DFT results

* Ge(110) surface covered with adsorbed chlorine, neutral S atom on Ge's site, lateral cell area of 1.36 nm²: r2SCAN+rVV10 (remark: includes a rearrangement of the surface; includes the strain of a crowded layer) mean length of the S atom's bonds to the host (in the second atomic layer) 2.40 Å, mean length of the S atom's bonds to the host (in the fourth atomic layer) 2.38 Å